{"compound": "LaPdSi", "space_group": "I4_1md, no. 109", "system": "+2.25% [110] uniaxial strain, lateral dimensions fixed", "method": "PBEsol", "density of states N(E) averaged over approximately EF ± 0.2 eV [states/eV per atom]": 0.637, "energy relative to the unstrained structure [meV/atom]": 4.633, "uniaxial stress (tension positive) [GPa]": 2.977}
{"compound": "Ti3NbRu4", "space_group": "P4/mmm, no. 123", "method": "HSE06", "density of states N(E) averaged over approximately EF ± 0.2 eV [states/eV per atom]": 0.252}
{"compound": "Y2GaTe", "space_group": "R-3m", "system": "on the lattice of La2GaTe", "method": "PBEsol", "density of states N(E) averaged over approximately EF ± 0.2 eV [states/eV per atom]": 0.496, "average band velocity magnitude at EF [10⁵ m/s]": 4.519, "polarization-averaged intraband plasma energy [eV]": 2.969, "in-plane Drude plasma frequency [eV]": 3.416, "ωp ∥ c [eV]": 1.763, "orientation-averaged ρλ product [10⁻¹⁶ Ω m²]": 26.15}
{"compound": "Au2Cu2SnBi", "space_group": "I4mm", "method": "HSE06", "density of states N(E) averaged over approximately EF ± 0.2 eV [states/eV per atom]": 0.289}